Computed values

When MgCd7Se4Te4 in Cm (dopants close together) is calculated with SCAN+rVV10, the theoretical max. energy gap near EF is 0.634 eV and the theoretical energy gap between occupied and unoccupied states is 0.634 eV.
When Bi substituting for Ge in Fe13Ge3 in Pm-3m (1 in 6) is calculated with r2SCAN meta-GGA, the substitutional energy is 2.36 eV.
We ran rVV10 on a sheet of Ni5SiSe2 in I4/mmm (3 layers) and found that its workfunction is 4.75 eV.
We ran OFR2 on CaZrFe4Si4 in P4/mmm (remark: doubtful) and found that its largest atomic spin magnetic moment is 0.550 μB.
We ran MS1 on the neutral N interstitial in Hf2Te3 in R-3 (30-atom simulation cell, Te-rich chemical potentials) (remark: doubtful: it includes the strain energy of another functional's geometry) and found that its formation enthalpy is -0.67 eV.
We ran HSEsol+SOC on a sheet of InGa2Te3 in Cm (1 layer) and found that its E_vac − E_CBM is 3.41 eV.
When the (100) surface of Ca2Al3 in Fdd2 (film thickness 10.1 Å) is calculated with HSE06 hybrid DFT, the density of states within about 0.2 eV of the Fermi energy is 0.526 states/eV per atom.
We ran DFT (PBEsol) on the (100) surface of Cs2IrFCl5 in I4mm (7.1 Å film) and found that its surface energy per unit area is 0.10 J/m^2.